[r2SCAN+rVV10] MnAl12 (Im-3, No. 204): density of states N(E) averaged over approximately EF ± 0.4 eV = 0.273 states/eV per atom
[rVV10] VSCl (C2/m), sheet, 2 layers: density of states N(E) averaged over approximately EF ± 0.2 eV = 0.505 states/eV per atom, spin polarization around the Fermi energy = -36.69 %, maximum local spin moment = 0.467 μ_B
[TASK] LiNbO3-type magnesium titanate, Ga_Ti, site fraction 1/8: net magnetic moment of the simulation cell (spin only) = 1 μ_B, maximum local spin moment = 0.196 μ_B
[r2SCAN] Mo2NiAl9 (P1, No. 1), neutral N_i, supercell size: 36 atoms: maximum change in position of a host atom = 0.323 Å
[r2SCAN] Fe4Pt5Ni (P4/mmm, No. 123): cell volume per atom = 13.8 Å³/atom
[PBEsol] Li2CdSiTe2Se2 (C2): static relative permittivity = 9.6
[HSE06] K2PdF3Cl (Amm2, No. 38), neutral Cl_Pd, 28-atom supercell, referenced to the pure elements (remark: doubtful: it includes the strain energy of another functional's geometry): energy of formation = 4.35 eV
[rev-vdW-DF2] Hf2ZrIn3, (010) thin film, thickness ≈ 13 Å, indexed as {110} in the underlying tetragonal cell: workfunction = 4.12 eV
[HSE06] CaPtSi(001) surface (P213, No. 198), d_slab = 12.6 Å (remark: doubtful: it includes the strain energy of another functional's geometry): surface formation energy = 1.36 J/m^2
[LDA] NiGe4(001) surface (P4/nbm, No. 125), d_slab = 10.4 Å: workfunction = 4.70 eV
[HSE06] Bi2Ge3O9 (P63/m, No. 176), H_O (next to 1 Ge), site fraction 1/18: calculated largest Eg near the Fermi energy = 2.581 eV, calculated occupied-unoccupied gap = 1.493 eV, net magnetic moment of the simulation cell (spin only) = 1 μ_B, maximum local spin moment = 0.153 μ_B
[PBEsol] Zr4Ir4SiGe3 (Pm): polycrystalline longitudinal sound velocity = 5.420 km/s, aggregate shear-wave velocity VS = 2.967 km/s, elastic-constant Debye temperature TD = 388.4 K
[PBEsol] HfVO4 (C2/m), N substituting for O (site 1 of 4), 1 in 24: calculated largest Eg near the Fermi energy = 1.888 eV, calculated occupied-unoccupied gap = 0.202 eV
[LDA] ScRuNiSi2 (I-4m2, No. 119) (remark: doubtful: it includes the strain energy of another functional's geometry): formation energy from the elements = -0.83 eV per atom
[HSE06] IrAsTe (Pca21): a = 6.167 Å, length of lattice vector b = 6.175 Å, cell parameter along the c axis = 6.168 Å, D_calc = 11.16 g/cm³, avg. NN distance rNN = 2.523 Å, average distance between As and its 4 nearest neighbours = 2.519 Å; vs observed: IrAsTe (pyrite type, Pa-3): density = 11.19 g/cm³ (298 K, X-ray density)
[PBEsol] A15 Mo3Ir: density of states N(E) averaged over approximately EF ± 0.4 eV = 1.071 states/eV per atom
[r2SCAN+rVV10] Ti2ZrMoSeS7 (Cm): D_calc = 3.982 g/cm³, avg. NN distance rNN = 2.448 Å, a = 11.69 Å, length of lattice vector b = 6.949 Å, cell parameter along the c axis = 6.018 Å, angle β between the conventional lattice vectors a and c = 90.28 degrees
[PBEsol+DMFT] magnesium tantalate (MgTa2O6) (P42/mnm, No. 136), Mn_Mg, site fraction 1/4: largest screened d-shell local moment in the paramagnetic phase = 4.800 μ_B, maximum instantaneous local moment of a d shell = 4.821 μ_B
[r2SCAN] In6GaAlN8 (Pm, No. 6), neutral V_In (site 4 of 6), supercell size: 32 atoms: average displacement of first-nearest-neighbor atoms away from the defect site = 0.184 Å, maximum change in position of a host atom = 0.316 Å
[PBEsol] Al2BAs3(100) surface (I-4m2, No. 119), d_slab = 9.4 Å: avg. NN distance rNN = 2.270 Å, separation of the film's two opposite outermost atomic planes = 8.326 Å, minimum distance between any two atoms = 2.039 Å
[rev-vdW-DF2] Cu2CdSiSe3Te (Cm, No. 8) (remark: doubtful: the gap is so narrow that the bands may be inverted): electron band mass = 0.06 mₑ
[HSE06] SrHgSn (P63mc): calculated bandgap energy = 0.00 eV
[HSE06] Pb2Sn2S3Se (P4mm), (110) surface, 14.7 Å film: ionisation energy = 4.20 eV
[HSE12s] HgC4N2H4Br2(100) surface (C2/m, No. 12), d_slab = 17.9 Å: calculated minimum direct band gap = 3.413 eV